DFT results

Compound, System, Method, Remark, Result
a-GaZnO (Ga:Zn = 1:2), "Zn atom (bonded to 4 O; 2.97 Å from the defect) at interstitial H (charge -1; as a hydroxyl; nearest metals Ga at 2.3 Å, Ga at 2.5 Å, Ga at 2.5 Å, Zn at 3.0 Å and Zn at 3.5 Å)", HSE06 on r2SCAN geometries, "such values missed their lab check; a learned potential made the glass; metals trap two of the electrons, and in HSE06 such forms are almost never as stable as charge +1", ⁶⁷Zn NQCC (C_Q) -14.3 MHz
a-GaZnO (Ga:Zn = 1:1), "Zn atom (bonded to 4 O; 3.68 Å from the defect) at interstitial H (charge -1; as H on metal; nearest metals Zn at 1.6 Å, Zn at 1.7 Å, Ga at 2.8 Å, Ga at 3.3 Å and Zn at 3.4 Å)", HSE06 on r2SCAN geometries, such values missed their lab check; a learned potential made the glass; usually not the lowest form at this charge; includes a lasting rearrangement of the glass, ⁶⁷Zn NQCC (C_Q) 24.6 MHz
a-InZnO (In:Zn = 1:2), "Zn atom (bonded to 4 O; 3.83 Å from the defect) at interstitial H (charge -1; as a hydroxyl; nearest metals Zn at 2.4 Å, Zn at 2.5 Å, Zn at 2.5 Å, Zn at 2.5 Å and In at 3.1 Å)", LAK on r2SCAN geometries, "such values missed their lab check; a learned potential made the glass; it may ionize in a larger cell; metals trap two of the electrons, and in HSE06 such forms are almost never as stable as charge +1; includes a lasting rearrangement of the glass; the sign means little, as η is near 1", ⁶⁷Zn NQCC (C_Q) 42.4 MHz
amorphous In-Zn oxide (In:Zn = 1:3), "Zn atom (bonded to 4 O; 3.87 Å from the defect) at interstitial H (charge +1; as a hydroxyl; nearest metals Zn at 2.4 Å, Zn at 2.5 Å, Zn at 2.7 Å, In at 2.8 Å and Zn at 3.0 Å)", HSE06 on r2SCAN geometries, "such values missed their lab check; a learned potential made the glass; the sign means little, as η is near 1", ⁶⁷Zn NQCC (C_Q) -15.9 MHz
a-InZnO (In:Zn = 1:5), "Zn atom (bonded to 3 O; to 4 O without the defect; 1.78 Å from the defect) at an O vacancy (charge 0; the missing O was bonded to 4 Zn; nearest metals Zn at 1.6 Å, Zn at 1.8 Å, Zn at 1.8 Å, Zn at 2.2 Å and Zn at 2.7 Å)", HSE06 on r2SCAN geometries, such values missed their lab check; a learned potential made the glass; it may ionize in a larger cell, ⁶⁷Zn NQCC (C_Q) 13.0 MHz
amorphous-phase InGaZnO₄, "Zn atom (neighbours O at 1.90, 1.94 and 2.14 Å; H at 1.62 Å; nearest metal Ga at 3.05 Å; 1.62 Å from the defect) at interstitial H (charge -1; as H on metal; nearest metals Zn at 1.6 Å, In at 1.9 Å, Zn at 2.5 Å, Ga at 3.5 Å and Ga at 3.5 Å)", LAK on r2SCAN geometries, such values missed their lab check; a learned potential made the glass; usually not the lowest form at this charge, ⁶⁷Zn NQCC (C_Q) 29.3 MHz; electric field gradient asymmetry parameter 0.59
a-InGaZnO (In:Ga:Zn = 2:1:3), "Zn atom (with a share of the trapped electrons; neighbours O at 2.01, 2.05 and 2.09 Å; nearest metal In at 2.77 Å; 3.52 Å from the defect) at interstitial H (charge -1; as a hydroxyl; nearest metals Zn at 2.5 Å, In at 2.5 Å, Zn at 2.5 Å, Zn at 2.6 Å and In at 2.7 Å)", r2SCAN meta-GGA, "such values missed their lab check; a learned potential made the glass; it may ionize in a larger cell; metals trap two of the electrons, and in HSE06 such forms are almost never as stable as charge +1", ⁶⁷Zn NQCC (C_Q) 8.4 MHz; electric field gradient asymmetry parameter 0.42
a-GaZnO (Ga:Zn = 1:5), "Zn atom (bonded to 4 O; to 5 O without the defect; 2.64 Å from the defect) at interstitial H (charge -1; as H on metal; nearest metals Zn at 1.8 Å, Zn at 1.8 Å, Zn at 2.6 Å, Zn at 2.8 Å and Zn at 2.8 Å)", HSE06 on r2SCAN geometries, "such values missed their lab check; a learned potential made the glass; usually not the lowest form at this charge; the sign means little, as η is near 1", ⁶⁷Zn NQCC (C_Q) -28.7 MHz